Computed values

## La12Sb3PO28 (C2/m)
r2SCANh results
atomic volume: 14.6 Å^3/atom

## Ta5Si3B (P6_3/mcm)
r²SCAN results
atomic volume: 14.5 Å^3/atom

## G-phase Ti6Ni16Ge7
r²SCAN results
atomic volume: 12.4 Å^3/atom

## AgCu3Al4Se8 (P1)
r2SCAN+rVV10 results
atomic volume: 22.1 Å^3/atom

## Mg8GaIr7F48 (R-3)
r²SCAN results
atomic volume: 12.4 Å^3/atom

## YSc3O6 (P2_1/m)
r²SCAN results
atomic volume: 11.5 Å^3/atom

## Bi10Se3 (R-3m)
r2SCAN+rVV10 results
atomic volume: 32.8 Å^3/atom

## SnBi2Se (R-3m)
r2SCAN+rVV10 results
atomic volume: 29.4 Å^3/atom

## Ca3MoO6 (R-3)
r²SCAN results
atomic volume: 13.8 Å^3/atom

## pyrochlore Mn2Sc2O7
r²SCAN results
atomic volume: 10.0 Å^3/atom

## LiNi6Ga6 (P6/mmm)
r²SCAN results
atomic volume: 13.0 Å^3/atom

## CoNiB (Fmmm)
r²SCAN results
atomic volume: 8.6 Å^3/atom